Simulation summary

Pd7B3 (P63mc, hexagonal), (21-30)-oriented surface
functional: RPBE
electron work function: 4.59 eV

Mn6AlSi (C2/m), (010) surface
functional: r2SCAN
electron work function: 4.28 eV

U2C2Se (P-3m1, trigonal), (01-13)-oriented surface
functional: r2SCAN+rVV10
electron work function: 3.62 eV

Au8Zn2Sb (C2/m, monoclinic), (100)-oriented surface
functional: r2SCAN
electron work function: 4.74 eV

ErNiIr (Imma, orthorhombic), (013)-oriented surface, no spin
functional: r2SCAN
electron work function: 3.85 eV

Zr5C4 (P-1), (113) surface
functional: r2SCAN
electron work function: 3.32 eV

Zr3GeN (Cmcm, orthorhombic), (130)-oriented surface
functional: r2SCAN
electron work function: 3.77 eV

beta-PdCu, (211)-oriented surface
functional: r2SCAN
electron work function: 4.77 eV